{"formula": "lithium copper sulfide Li2CuS2", "sg": "P-4m2, tetragonal", "case": "P-4m2 ordering, 67% unlike pairs", "xc": "PBE", "lattice parameter along the a axis [Å]": 3.828, "cell parameter along the c axis [Å]": 5.920, "ρ [g/cm³]": 2.709, "average nearest-neighbour interatomic distance [Å]": 2.381}